First-principles data

Within BEEF-vdW, a (010) slab of V9Ir (space group C2/m, monoclinic) (8.4 Å thick) is found to have a work function φ of 4.85 eV. A slab model of the (10-10) surface of VAl5 (~13 Å thick ({11-20} of the parent hexagonal lattice), outermost Al replaced by Tl) was studied in PBEsol, where its work function φ equals 3.98 eV.